DFT results

DFT (r2SCAN) run on Mn6Fe7 (space group P-1) finished: mean atomic volume = 12.7 Å³ per atom
DFT (PBEsol) run on Ru3Ge (space group P4/mmm) finished: mean atomic volume = 13.4 Å³ per atom
r2SCAN+U run on Ca15Cu16CoO32 (space group C2/m) finished: mean atomic volume = 11.6 Å³ per atom
DFT (r2SCAN) run on Mg5SeS4 (space group R-3m) finished: mean atomic volume = 18.2 Å³ per atom
DFT (r2SCAN) run on Zr2CdC (space group P6_3/mmc) finished: mean atomic volume = 18.4 Å³ per atom
r2SCAN+rVV10 run on ordered Hf0.5Zr1.5N (space group R-3m) finished: mean atomic volume = 15.9 Å³ per atom
r2SCAN+rVV10 run on Y6Fe2In (space group Immm) finished: mean atomic volume = 26.1 Å³ per atom
hybrid DFT (HSE06) run on ordered Hf0.25Ti0.75O2 (space group P2/c) finished: mean atomic volume = 10.7 Å³ per atom
hybrid DFT (HSE06) run on Cu2Se3 (space group C2/c) finished: mean atomic volume = 21.8 Å³ per atom
r2SCAN+rVV10 run on PdZrF6 (space group R-3) finished: mean atomic volume = 14.3 Å³ per atom
r2SCANh run on Y7V8MoO32 (space group C2) finished: mean atomic volume = 11.5 Å³ per atom
HSE06+D3 run on MgZrN2 (space group I41/amd) finished: mean atomic volume = 11.0 Å³ per atom
r2SCAN+rVV10 run on TlCa2Cl5 (space group P2_1/c) finished: mean atomic volume = 24.7 Å³ per atom
r2SCAN+rVV10 run on Pb27Sn8MoTe36 (space group Pmm2) finished: mean atomic volume = 33.4 Å³ per atom
DFT (r2SCAN) run on Nb18Al6C12O (space group P-62m), no spin finished: mean atomic volume = 13.2 Å³ per atom
DFT (r2SCAN) run on Ti4TaC4 (space group I4/m) finished: mean atomic volume = 11.4 Å³ per atom
r2SCAN+U run on PbNi2V2O8 (space group I41cd) finished: mean atomic volume = 12.1 Å³ per atom
DFT (r2SCAN) run on BaPd5Sn3 (space group Cmcm) finished: mean atomic volume = 21.7 Å³ per atom
vdW-DF3-opt2 run on Y2BC (space group C2/m) finished: mean atomic volume = 18.4 Å³ per atom
DFT (r2SCAN) run on Bi14MoO24 (space group P1) finished: mean atomic volume = 17.1 Å³ per atom
r2SCAN0 run on ordered Hf0.0625Zr0.9375O2 (space group P1) finished: mean atomic volume = 11.1 Å³ per atom
DFT (r2SCAN) run on Hf2RuAl3 (space group P6_3/mmc) finished: mean atomic volume = 16.7 Å³ per atom
DFT (PBEsol) run on GaSiSe (space group R-3m) finished: mean atomic volume = 23.3 Å³ per atom
DFT (r2SCAN) run on V64AlSi31C32 (space group P-6m2) finished: mean atomic volume = 11.2 Å³ per atom
DFT (r2SCAN) run on LaNi2B2 (space group C2/c) finished: mean atomic volume = 13.1 Å³ per atom
DFT (r2SCAN) run on CaPd2As2 (space group I4/mmm) finished: mean atomic volume = 18.9 Å³ per atom
r2SCANh run on Mg7Zn16GeS24 (space group Pm) finished: mean atomic volume = 20.8 Å³ per atom
vdW-DF-cx run on RhAs2 (space group P2_1/c) finished: mean atomic volume = 17.3 Å³ per atom
DFT (r2SCAN) run on SmGaTe2 (space group P2_1/m) finished: mean atomic volume = 28.0 Å³ per atom
DFT (r2SCAN) run on cubic BaMoO3 finished: mean atomic volume = 13.3 Å³ per atom
DFT (r2SCAN) run on Pr2NiGe3 (space group P6/mmm) finished: mean atomic volume = 21.5 Å³ per atom
DFT (r2SCAN) run on Ta3MoN2 (space group P4mm) finished: mean atomic volume = 12.7 Å³ per atom